First-principles data

crystal	symmetry	functional	volume [Å³ per atom]
NiB32As32	P-43m	r²SCAN	13.6
trigonal Ga2AlGe3As3O18	P312, #149	r²SCAN	9.3
cubic perovskite BaGeO3	Pm-3m	r²SCAN+rVV10	11.9
hexagonal CsTa8Si8N20	P-6m2, #187	r²SCAN	12.8